Within HSE06 hybrid DFT, the vacancy–fluorine complex (V<sub>Si</sub>–F<sub>i</sub>) in diamond cubic silicon (charge 0, spin 1/2, about Cs symmetry, nucleus: Si with 4 Si at 2.35 to 2.36 Å, 3.74 Å from the atom with the most spin, mean of 2 alike) (remark: the isotropic part lacks core polarization) is found to have a weakest principal silicon-29 hyperfine coupling of -28.0 MHz, a ²⁹Si hyperfine parameter A<sub>2</sub> (principal values ordered by magnitude) of -29.3 MHz and a largest-magnitude principal component of A(²⁹Si) of -40.1 MHz.